wurtzite gallium mononitride in P6_3mc, Si–vacancy defect pair (Si_Ga–V_N), total magnetization (μB): 1 for q = +1, 0 for q = 0 by DD-r2SCAN (remark: the pair isn't bound at some charges; such values missed their lab check) => vertical photoionization energy (electron release from charge 0) 1.55 eV, vertical emission energy if radiative (hole capture at charge 0) 2.14 eV
a-InGaZnO (In:Ga:Zn = 3:1:1), In atom (bonded to 5 O; 2.06 Å from the defect) at an O vacancy (charge 0; the missing O was bonded to 3 In and 1 Ga; nearest metals In at 2.1 Å, In at 2.1 Å, Ga at 2.2 Å, In at 2.4 Å and In at 2.6 Å) by r²SCAN (remark: not checked against measurements; a learned potential made the glass; it may ionize in a larger cell; with the core hole its sign may differ) => initial-state In 1s binding-energy shift (relative to its element's mean in the defect-free film) 0.69 eV, initial-state In 1s binding-energy shift (relative to the same atom without the defect) 0.34 eV
dissociation of adsorbed BHOH into adsorbed BOH and H on W(110) by r2SCAN+rVV10//rev-vdW-DF2 (remark: not checked against measurements) => reaction energy (each species adsorbed separately) -0.24 eV
Si(100)-(2×1) with the dangling bond of every dimer atom saturated by one Cl, C atom (bonded to H and 2 N) of intact adsorbed imidazole, adsorbed at a surface density of 0.85 × 10¹⁴ per cm² by HSE06 ΔSCF on r2SCAN+rVV10 geometries (remark: a bond of the surface opens; less sure, as electrons probably drifted into a level that the hole pulls down) => core-level C 1s binding energy (from the vacuum level of the adsorbate-free surface, calibrated to one measured line) 292.91 eV